DFT results

Compound & Symmetry & Functional & Remark & Formation energy [eV/atom] & experiment \\
\hline
Al2ScYO6 & R3 & LDA & doubtful: it includes the strain energy of another functional's geometry & -3.53 & - \\
ordered Sc0.5In0.5N & Cm & GGA-PBE & doubtful: it includes the strain energy of another functional's geometry & -0.76 & - \\
Re3Fe3Ni2 & Amm2 & MACE-MPA-0 (machine-learned potential) & - & 0.04 & - \\
InSbI6 & R3 & PET-MAD-S 1.6+D3(BJ) (machine-learned potential) & - & -0.78 & - \\
Mg2Sb & I4/mmm & r²SCAN & doubtful: it includes the strain energy of another functional's geometry & -0.35 & - \\
L12 SnMg3 & - & PET-OMAD-S (machine-learned potential) & - & -0.16 & - \\
Cd4SSe2Te & P3m1 & GGA-PBEsol & - & -0.50 & - \\
TaNbS2Se2 & P-6m2 & PBE+D3(BJ) & - & -0.98 & - \\
AlAuTe2 & R3m & GGA-PBE & - & -0.12 & - \\
VCoO4 & Cmmm & GGA-PBE & doubtful: it includes the strain energy of another functional's geometry & -1.66 & - \\
SnSi2 & Fm-3m & PET-OMAD-S (machine-learned potential) & - & 0.71 & - \\
cubic BaZrO3 & Pm-3m & MACE-MPA-0 (machine-learned potential) & - & -3.38 & formation enthalpy -423.2 kcal/mol (298 K) \\
BaSrCdO3 & Imm2 & revTPSS & doubtful: it includes the strain energy of another functional's geometry & -2.02 & - \\
marcasite iron ditelluride & Pnnm & GGA-PBE & - & -0.18 & formation enthalpy -17.3 kcal/mol, or -0.25 eV/atom (ε, 298 K) \\
TaAgRb2S4 & Fddd & PET-MAD-S 1.6 (machine-learned potential) & - & -1.26 & - \\
Ba2ZrSnS6 & P4/mmm & SCAN & doubtful: it includes the strain energy of another functional's geometry & -1.61 & - \\
NaLi7O4 & P-43m & rSCAN & - & -1.82 & - \\
ZrSiC2 & P3m1 & GGA-PBE & doubtful: it includes the strain energy of another functional's geometry & -0.07 & - \\
ordered Cs0.5Rb0.5Cl & R-3m & GGA-PBE & - & -1.98 & - \\
SnZr3Ba4O12 & P4/mmm & GGA-PBEsol & - & -3.12 & - \\
AlB3N2As2 & Pmm2 & rev-vdW-DF2 & - & -0.03 & - \\
ZrW3Si5 & Cm & TPSS & doubtful: it includes the strain energy of another functional's geometry & -0.27 & - \\
SiNbAlC & P-3m1 & GGA-PBEsol & - & -0.05 & - \\
Ti2HfSr3O9 & P-3m1 & LDA & - & -3.62 & - \\
BaPbSn2O6 & P4/mmm & GGA-PBEsol & - & -1.88 & - \\
TiCdP2 & R3m & PET-OMAD-S (machine-learned potential) & - & -0.23 & - \\
SnSi4Ge5 & Cm & GGA-PBE & - & 0.05 & - \\
ordered AlP0.5As0.5 & F-43m & GGA-PBEsol & - & -0.50 & - \\
ordered Sn1.5Ge1.5P4 & R3 & SevenNet-l3i5 (machine-learned potential) & - & 0.19 & - \\
ZrHfSi3 & Cc & GGA-PBE & - & -0.57 & - \\
Zr2BiNaO6 & P4/mmm & WC & - & -2.63 & - \\
NiPtGeSi & P4mm & LDA & doubtful: it includes the strain energy of another functional's geometry & -0.41 & - \\